{"formula": "SbAsO4", "sg": "I41/a", "xc": "DD-r²SCANH", "calculated band gap [eV]": 3.96}
{"formula": "SnLiRbCl6", "sg": "P312", "case": "-1.6% biaxial strain parallel to (0001)", "xc": "r2SCAN", "remark": "without LO-TO splitting", "highest zone-center phonon [cm⁻¹]": 327}
{"formula": "V2HfSnS8", "sg": "P2/m", "xc": "BEEF-vdW", "remark": "doubtful: it includes the strain energy of another functional's geometry", "formation energy [eV per atom]": -0.87}
{"formula": "InPdTi6", "sg": "Pm-3", "xc": "PET-MAD-S 1.6 (machine-learned potential)", "lowest optical phonon at the zone centre (negative if imaginary) [cm⁻¹]": 122.5}